First-principles data

pristine Ni(111), surface Ni atom (bonded to 9 Ni, and to N of the adsorbate; 0.1 Å above the adsorbate-free surface's top heavy atom) beside the adsorbed product of the step NH3 → NH2* + H* (NH3 dissociates at a bond to H), surface coverage 1.20 nm⁻²
functional: RPBE ΔSCF on r2SCAN+rVV10 geometries
remark: its calibration, in a metal, may not carry over; the product may have lower forms; about the mean of a spin-split line
core-level Ni 2p3/2 binding energy (from the Fermi level, calibrated to one measured line): 852.25 eV

non-crystalline Ga-Zn oxide of metal composition Ga:Zn = 1:1, O atom (bonded to 1 Ga and 2 Zn; 2.83 Å from the defect) at an O vacancy holding one H (charge +1; as H on metal; the missing O was bonded to 3 Ga; nearest metals Ga at 1.9 Å, Ga at 2.4 Å, Ga at 2.8 Å, Zn at 2.9 Å and Zn at 3.4 Å)
functional: HSE06 on r2SCAN geometries
remark: such values missed their lab check; a learned potential made the glass
quadrupole coupling C_Q of ¹⁷O: 4.74 MHz

non-crystalline InGaZnO$_{4}$, O atom (of a hydroxyl; neighbours Ga at 1.88 Å (which has 4 O), In at 2.23 Å (6 O); H at 0.992 Å; 0.99 Å from the defect) at interstitial H (charge +1; as a hydroxyl; nearest metals Ga at 2.5 Å, Ga at 2.5 Å, In at 2.8 Å, In at 2.8 Å and Ga at 3.2 Å)
functional: HSE06 ΔSCF on r2SCAN geometries
remark: a learned potential made the glass; includes a lasting rearrangement of the glass; without the cell's charged background, about 0.2 eV higher per unit of positive charge
core-level O 1s binding-energy shift (relative to its element's mean in the defect-free film): 0.71 eV

cubic InAs [F-43m], substitutional vanadium on the In site, charge q = 0, 2S = 2, n$_{def}$ = 1×10²⁰ cm⁻³
functional: PBEsol (partly with r2SCAN force constants) + T-matrix and Boltzmann transport
remark: the same calculation in r2SCAN missed its lab check; leaves out scattering by the defect's spin or reorientation; the host's gap nearly or wholly closes in this functional
reduction of the lattice thermal conductivity at 300 K: 29 %
added thermal resistivity at 300 K: 19 m K/kW

reaction Ni(EtCp)2(g) + SiH3N(CH3)2(g) → NiSi(s) + 2 cyclo[C(CHCH3)CHCHCHCH](g) + CH3NCH2(g) + 3 H2(g)
functional: rev-vdW-DF2
remark: this method missed its lab check, putting depositions too far uphill
electronic reaction energy: 1.71 eV
reaction free energy with each gas at 1 bar (200 °C): -1.35 eV
reaction free energy with each gas at 1 bar (300 °C): -1.87 eV
reaction free energy with each gas at 1 bar (400 °C): -2.41 eV

reaction 3 Ni(iPr-amd)2(g) + AlCl3(g) + 3/2 H2(g) → Ni3Al(s) + 3 HiPr-amd(g) + 3 CH3CHCH2(g) + 3 CH3CCH(g) + 3 CH3CN(g) + 3 HCl(g) + 3 NH3(g), HiPr-amd: N,N'-diisopropylacetamidine, iPr-amd: N,N'-diisopropylacetamidinate
functional: ωB97M(2) with measured sublimation enthalpies and rev-vdW-DF2's formation energy of the solid
remark: the same calculation in ωB97M-V missed its lab check
reaction enthalpy at 298 K: 8.71 eV

HfZrO4 [Pc], Ga on Hf's site next to interstitial H, polar orthorhombic phase, Hf and Zr in alternate (001) planes, charge -1, spin 1/2, about C1 symmetry, nucleus: O with 1 Ga at 1.87 Å, 1 Hf at 2.08 Å and 1 Zr at 2.13 Å, 1.87 Å from the atom with the most spin
functional: HSE06
remark: this charge is never the stable one
net p spin on the atom (in its PAW sphere): 0.043 electrons

B$_{2}$H$_{6}$ on bare hex-La$_{2}$O$_{3}$(0001), not dissociated, surface concentration 0.83E14 cm-2
functional: r2SCAN+rVV10
remark: at best metastable, as a reacted form is lower in r2SCAN+rVV10
shortest bond from adsorbate H to surface La: 2.85 Å
largest change in B-H bond length on adsorption: 0.005 Å

Ti2AlN [P63/mmc], Cd migration by the interstitial mechanism
functional: RPBE on r2SCAN geometries
remark: not checked against measurements
migration barrier (within the (001) plane): 0.33 eV
upper bound on the migration barrier (in all three dimensions): 10.49 eV
solution energy at the highest saddle (against bulk Cd): 3.38 eV

wurtzite GaN [P63mc], Al on Ga's site next to interstitial Li, charge +1, atom: N with 1 Al at 1.92 Å, 1 Li at 1.97 Å and 3 Ga at 2.00 to 2.02 Å, 1.9 Å from the defect
functional: HSE06 ΔSCF on r2SCAN geometries
remark: such values missed their lab check
core-level N 1s binding-energy shift (relative to the perfect crystal): 0.54 eV

1L-MoS$_{2}$, one impact of a neutral 50 eV Ar atom, incidence angle 75° from the surface normal, impact parameters 1.18 and 0.63 Å to two top-layer S atoms, slab at 0 K
functional: r2SCAN molecular dynamics
remark: not checked against measurements; one trajectory, not a mean
number of the slab's bonds left broken: 0.00

monoclinic HfO$_{2}$, Sn$_{Hf}$-Sn$_{Hf}$, charge -2, atom: Sn with 6 O at 1.98 to 2.14 Å, part of the defect
functional: PBEsol ΔSCF on r2SCAN geometries
remark: such values missed their lab check, which had only other elements
core-level Sn 3d binding-energy shift (relative to Sn on Hf's site at charge 0): -0.65 eV

Ag diffusion along the Σ17 (410)[001] symmetric tilt grain boundary in fcc Cu
functional: PBEsol
remark: the same calculation in r2SCAN missed its lab check
segregation energy from its most stable site in bulk Cu (negative if bound): -0.84 eV

reaction Si$_{3}$H$_{8}$* → SiH$_{3}$SiH$_{2}$* + SiH$_{3}$* on Si-terminated tetragonal MoSi$_{2}$(112) precovered with 8.1 Cl per nm², slab area 1.24 × 10⁻¹⁴ cm² per cell
functional: optB88-vdW//rev-vdW-DF2
remark: the same calculation in rev-vdW-DF2 missed its lab check on clean surfaces' barriers; the surface itself rearranges; the layer rearranges into a higher form than its reference, and a lower one may exist; the layer has a lower arrangement that the search missed; may include a further rebuilding of the surface; DFT didn't follow the whole path
reverse activation barrier from the separately adsorbed products: 2.12 eV

alpha-quartz SiO$_{2}$, point defect Ir$_{i}$, charge 0, spin 1/2, about C1 symmetry, nucleus: O with 2 Si at 1.61 to 1.63 Å, 2.91 Å from the atom with the most spin
functional: HSE06
net p spin on the atom (in its PAW sphere): 0.009 electrons

TaF$_{5}$(a) → TaF$_{4}$(a) + F(a) on Si-terminated TaSi$_{2}$(10-12) predosed to a coverage of 6.5 I atoms/nm², slab area 1.53 × 10⁻¹⁴ cm² per cell
functional: harmonic transition-state theory on optB88-vdW//rev-vdW-DF2
remark: the same calculation in rev-vdW-DF2 missed its lab check on clean surfaces' barriers; the surface itself rearranges; an adsorbed state may be short-lived; the search may have missed a lower arrangement of the layer; may be too fast, as any rise to the separated fragments isn't counted
log10 of the forward rate constant in s⁻¹ (200 °C): -3.6
log10 of the forward rate constant in s⁻¹ (300 °C): -0.9
log10 of the forward rate constant in s⁻¹ (400 °C): 1.0

free-standing (011) slab of nonpolar orthorhombic (Pbcn) ZrO$_{2}$ with 8 cation layers, indexed with a = 5.0 Å, b = 5.6 Å, c = 5.2 Å, no adsorbates
functional: r2SCAN on r2SCAN+rVV10 geometries
remark: not checked against measurements; the Pbcn crystal isn't quite a minimum; it may have no barrier to the lower form; only metastable
surface energy (mean of both faces): 1.7 J/m2

a single Rh adatom on bare Ge(100), with buckled dimers (p(2×2)), including any reaction with the surface
functional: HSE06+D3(BJ)//r2SCAN+rVV10
remark: the same calculation in r2SCAN+rVV10 missed its lab check; an atom lies within the surface; it reacts with the surface, and a lower structure may well be missing
binding energy against the free atom (positive if bound): 5.29 eV

non-crystalline In-Ga oxide of metal composition In:Ga = 1:5, O atom (bonded to 1 In and 2 Ga at 1.86 to 2.15 Å), quenched structure 7, no defects
functional: LAK on r2SCAN geometries
remark: such values missed their lab check; a learned potential made the glass
quadrupole coupling C_Q of ¹⁷O: 5.83 MHz

HfSiO4 [I41/amd], F on O's site next to P on Si's site, charge +1, spin 1/2, about Cs symmetry, nucleus: Si with 4 O at 1.62 to 1.65 Å, 2.71 Å from the atom with the most spin
functional: DD-PBE0 on HSE06 geometries
remark: this charge is never the stable one; the isotropic part lacks core polarization
isotropic ²⁹Si hyperfine coupling a: 17.3 MHz
axial ²⁹Si hyperfine coupling b (A∥ = a + 2b): -1.02 MHz

gas-phase proton-transfer reaction WCl$_{4}$I + HI → WCl$_{3}$I$_{2}$ + HCl
functional: ωB97X-D3(BJ)
activation entropy at 298 K and 1 bar (from separated reactants, doublet path): -154.7 J/(mol K)
zero-point contribution to the activation enthalpy (from separated reactants, doublet path): -2.0 kJ/mol

fluorinated anatase TiO2(001), with 4.7 terminal F per nm², after adsorbing 4.7 HF per nm², reaction HF(g) → HF(surface, split or whole), 1.28 nm² cell
functional: HSE06//r2SCAN+rVV10
remark: not checked against measurements; a rebuilt layer, which a real surface needn't reach
mean reaction energy (from zero up to this coverage): -1.00 eV
mean reaction energy (from 3.1 per nm² up to this coverage): -0.98 eV

gaseous BCl(PH3), name: chloro(phosphine)boron
functional: binary-encounter-Bethe (BEB) theory on G0W0 levels//ωB97X-D3(BJ)
remark: not checked against measurements; a ground state's spin is unsure
electron-impact ionization rate coefficient (Maxwellian electrons, kT = 2 eV): 3.6e-16 m³/s
electron-impact ionization rate coefficient (Maxwellian electrons, kT = 3 eV): 2.8e-15 m³/s
electron-impact ionization rate coefficient (Maxwellian electrons, kT = 5 eV): 1.7e-14 m³/s
electron-impact ionization rate coefficient (Maxwellian electrons, kT = 10 eV): 8.3e-14 m³/s

short-circuited Mo(110)/HfO$_{2}$(001)/Mo(110) capacitor with a polar Pca2_1 film, 8 cation planes thick, bcc Mo strained to fit the film, abrupt single-domain model, polarization counted from cubic fluorite, with 1 O added for each outermost cation at its top interface
functional: TASK on r2SCAN+rVV10 geometries
remark: not checked against measurements; such voltages were far off in lab checks, mostly with the wrong sign
built-in voltage (top electron barrier minus bottom, at zero displacement field): 0.08 V

amorphous In-Ga-Zn-O (In:Ga:Zn = 5:1:3), In atom (bonded to 6 O at 2.10 to 2.47 Å), quenched structure 6, no defects
functional: LAK on r2SCAN geometries
remark: such values missed their lab check, which had only other elements; a learned potential made the glass
quadrupole coupling C_Q of ¹¹⁵In: 213 MHz

rutile SnO2 [P42/mnm], Cr on Sn's site, net spin 2 μB at charge 0 and 3 μB at charge -1
functional: HSE06
mass-weighted displacement ΔQ between the charge states (0/-1): 1.07 amu^½ Å
largest displacement of an atom between the charge states (0/-1): 0.09 Å

amorphous In-Ga-Zn-O (In:Ga:Zn = 3:1:1), In atom (bonded to 5 O at 2.11 to 2.18 Å), quenched structure 8, no defects
functional: r2SCAN with semicore states
remark: such values missed their lab check, which had only other elements; a learned potential made the glass
quadrupole coupling C_Q of ¹¹⁵In: 252 MHz

O vacancy capturing one H in amorphous In-Ga-O (In:Ga = 2:1)
functional: HSE06
remark: a learned potential made the glass; not checked against measurements; in r2SCAN it would probably ionise first at some sites
standard deviation over sites of the lowest single-hop barrier (charge +1, from H on metal to a hydroxyl): 0.40 eV

non-crystalline Ga-Zn oxide of metal composition Ga:Zn = 2:1, O atom (bonded to 2 Ga and 1 Zn at 1.82 to 2.05 Å) (the lower in coupling of 2 such), quenched structure 4, no defects
functional: r2SCAN with semicore states
remark: such values missed their lab check; a learned potential made the glass
quadrupole coupling C_Q of ¹⁷O: 4.92 MHz

amorphous Si$_{2}$N$_{2}$O whose surface holds 1.7 NH$_{2}$, 3.4 OH and 3.4 NH per square nanometre, recoil ejection of Si(OH) from the surface, E$_{recoil}$ = 21.47 eV applied to Si(OH) as a whole along the outward surface normal, 1 Si-O and 2 Si-N surface bonds, Si 2.26 Å below the topmost atom, 1.18 nm² cell, 0 K, single trajectory, desorbing fragment = kicked atoms and any ligands dragged along, minus those lost
functional: r2SCAN molecular dynamics
remark: a learned potential made the glass
kinetic energy of the departing fragment along the normal (at 67.68 fs): 1.48 eV
kinetic energy of the departing fragment along the normal (at 87.48 fs): 2.09 eV
kinetic energy of the departing fragment along the normal (at 105.2 fs): 1.23 eV
kinetic energy of the departing fragment along the normal (at 126.77 fs): 1.60 eV

Ta [Im-3m], free-standing 1.54 nm diameter [110] nanowire, 48 atoms per repeat, 300 K, current along the wire
functional: PBEsol on rescaled r2SCAN geometries
remark: not checked against measurements; functionals differ widely on its moments
ballistic conductance (Fermi level shifted by -0.2 eV): 12.2 G₀
ballistic conductance (Fermi level shifted by -0.1 eV): 11.7 G₀
ballistic conductance (Fermi level shifted by +0.1 eV): 12.3 G₀
ballistic conductance (Fermi level shifted by +0.2 eV): 11.3 G₀

interstitial H in amorphous In-Sn oxide (In:Sn = 1:1), mean over sites, Fermi level at the conduction band minimum, against ½H2
functional: HISS
remark: a learned potential made the glass; not checked against measurements
formation energy (charge +1): -0.97 eV
formation energy (charge -1, counting only the hydride at -1): 1.31 eV